DFT results

Calculations on Ca2 Cu1 Ge1 Ni3 Si1 in #156 (SL with (m, n) = (1, 1)) with hybrid DFT (HSE06) yield an electronic DOS in a window of about ±0.4 eV centered on the Fermi energy of 0.381 states/eV per atom.
Calculations on LiCoIrSi in F-43m (1 + 1 superlattice) with HSE12s yield an electronic DOS in a window of about ±0.4 eV centered on the Fermi energy of 0.211 states/eV per atom, a VRH shear modulus G of 140.5 GPa, a polycrystalline Young's modulus (Hill) of 348.4 GPa, a highest phonon frequency at q = 0 for the cell used in the calculation of 551.6 cm^-1, a ν (Hill average) of 0.240 and a polycrystalline longitudinal elastic wave velocity vl of 6.134 km s⁻¹.
With r2SCAN+SOC, we obtain for ordered Hf0.5Ti0.5Pd3 in #123 (SL with (m, n) = (1, 1)) an electronic DOS in a window of about ±0.4 eV centered on the Fermi energy of 0.668 states/eV per atom.
Calculations on Ge1 Pd1 Pt1 Si1 Zr1 in #21 (SL with (m, n) = (1, 1)) with BEEF-vdW yield an electronic DOS in a window of about ±0.4 eV centered on the Fermi energy of 0.569 states/eV per atom.
With LAK, we obtain for Sn1 V1 in #191 an electronic DOS in a window of about ±0.4 eV centered on the Fermi energy of 0.664 states/eV per atom.
Calculations on MoWCr4 in F-43m (1 + 1 superlattice) with SCAN yield an electronic DOS in a window of about ±0.4 eV centered on the Fermi energy of 1.209 states/eV per atom.
With DFT (PBEsol), we obtain for Nb2Co2SiGe in Pmc21 (4 + 4 superlattice) an electronic DOS in a window of about ±0.4 eV centered on the Fermi energy of 0.576 states/eV per atom.
Calculations on Ag2 P2 Sn1 in #164 with DFT (r2SCAN) yield an electronic DOS in a window of about ±0.4 eV centered on the Fermi energy of 0.367 states/eV per atom.
Calculations on Ge2 Pt1 Y1 in #63 with DFT (PBEsol) yield an electronic DOS in a window of about ±0.4 eV centered on the Fermi energy of 0.335 states/eV per atom.
With mTASK, we obtain for Si3 Ta2 in #12 an electronic DOS in a window of about ±0.4 eV centered on the Fermi energy of 0.241 states/eV per atom.
Calculations on Au2 Cd2 Cu2 Pd1 in #6 (SL with (m, n) = (2, 2)) with TASK yield an electronic DOS in a window of about ±0.4 eV centered on the Fermi energy of 0.287 states/eV per atom.
With DFT (r2SCAN), we obtain for Fe2MnPt in P-6m2 an electronic DOS in a window of about ±0.4 eV centered on the Fermi energy of 0.710 states/eV per atom, a DOS spin polarization near EF of -54.44 % and a largest atomic spin magnetic moment of 3.612 μB.
Calculations on La2NiPtCu4 in Pc (2 + 2 superlattice) with DFT (PBEsol) yield an electronic DOS in a window of about ±0.4 eV centered on the Fermi energy of 0.521 states/eV per atom.
With SG4, we obtain for Ba1 Bi4 Sr1 Zn4 in #123 (SL with (m, n) = (1, 1)) (remark: doubtful: the k-mesh, or the interpolation on it, may be too coarse) an electronic DOS in a window of about ±0.4 eV centered on the Fermi energy of 0.316 states/eV per atom.
With DFT (PBEsol), we obtain for Al3 Hf4 In3 Os2 in #187 (SL with (m, n) = (1, 1)) an electronic DOS in a window of about ±0.4 eV centered on the Fermi energy of 0.651 states/eV per atom, a VRH shear modulus G of 81.50 GPa, a polycrystalline Young's modulus (Hill) of 207.2 GPa, a ν (Hill average) of 0.271, a polycrystalline longitudinal elastic wave velocity vl of 4.717 km s⁻¹ and a transverse acoustic velocity vT in polycrystalline form of 2.642 km s⁻¹.
With hybrid DFT (HSE06), we obtain for C1 Ga1 Zr2 in #160 an electronic DOS in a window of about ±0.4 eV centered on the Fermi energy of 0.295 states/eV per atom.
Calculations on As1 Ba1 Cu1 in #63 with optB86b-vdW yield an electronic DOS in a window of about ±0.4 eV centered on the Fermi energy of 0.088 states/eV per atom.
Calculations on Au1 Ga2 Pd1 Zr2 in #164 (SL with (m, n) = (2, 2)) with hybrid DFT (HSE06) yield an electronic DOS in a window of about ±0.4 eV centered on the Fermi energy of 0.420 states/eV per atom, a VRH shear modulus G of 59.69 GPa, a polycrystalline Young's modulus (Hill) of 155.8 GPa, a ν (Hill average) of 0.305, a polycrystalline longitudinal elastic wave velocity vl of 4.666 km s⁻¹ and a transverse acoustic velocity vT in polycrystalline form of 2.470 km s⁻¹.
Calculations on Al1 Ga1 Nb2 Ta2 in #187 (SL with (m, n) = (1, 1)) with DFT (PBEsol) yield an electronic DOS in a window of about ±0.4 eV centered on the Fermi energy of 0.725 states/eV per atom.
Calculations on Al1 La4 Zn2 in #166 with DFT (r2SCAN) yield an electronic DOS in a window of about ±0.4 eV centered on the Fermi energy of 1.008 states/eV per atom.
Calculations on Au1 Ba4 Cu1 Pt2 in #160 (SL with (m, n) = (1, 1)) with DFT (r2SCAN) yield an electronic DOS in a window of about ±0.4 eV centered on the Fermi energy of 0.671 states/eV per atom.
Calculations on Rh3 Sn1 in #221 with OFR2 yield an electronic DOS in a window of about ±0.4 eV centered on the Fermi energy of 1.098 states/eV per atom.
Calculations on C3 W2 in #63 with DFT (PBEsol) yield an electronic DOS in a window of about ±0.4 eV centered on the Fermi energy of 0.355 states/eV per atom.
With HISS, we obtain for B2 NdCd (remark: doubtful: the run may have ended in a false, metastable or unconverged electronic or spin state) an electronic DOS in a window of about ±0.4 eV centered on the Fermi energy of 1.327 states/eV per atom, a DOS spin polarization near EF of 49.99 % and a largest atomic spin magnetic moment of 3.926 μB.
With DFT (PBEsol), we obtain for Au5 Ti1 in #65 an electronic DOS in a window of about ±0.4 eV centered on the Fermi energy of 0.756 states/eV per atom, a DOS spin polarization near EF of 17.64 % and a largest atomic spin magnetic moment of 0.419 μB.
With r2SCAN-L, we obtain for Ge1 Ni1 Pd1 in #129 an electronic DOS in a window of about ±0.4 eV centered on the Fermi energy of 0.225 states/eV per atom.
Calculations on Ca1 Ga1 Pd2 Sr1 in #5 (SL with (m, n) = (1, 1)) with DFT (r2SCAN) yield an electronic DOS in a window of about ±0.4 eV centered on the Fermi energy of 0.451 states/eV per atom.
With DFT (PBEsol), we obtain for Ca2 Hf1 Sb4 Ti1 in #10 (SL with (m, n) = (1, 1)) an electronic DOS in a window of about ±0.4 eV centered on the Fermi energy of 0.393 states/eV per atom.
Calculations on B1 V1 in #62 with DFT (PBEsol) yield an electronic DOS in a window of about ±0.4 eV centered on the Fermi energy of 0.303 states/eV per atom.
With TM, we obtain for Co1 Cr4 Rh1 in #51 (SL with (m, n) = (2, 2)) (remark: doubtful: the cells may be in different spin or electronic states, so their differences needn't come from the stated change) an electronic DOS in a window of about ±0.4 eV centered on the Fermi energy of 0.922 states/eV per atom.
Calculations on Co1 Mg2 Zn3 in #166 with HSE03 yield an electronic DOS in a window of about ±0.4 eV centered on the Fermi energy of 0.401 states/eV per atom.
Calculations on TiFeIrGa in F-43m with vdW-DF-cx yield an electronic DOS in a window of about ±0.4 eV centered on the Fermi energy of 0.349 states/eV per atom.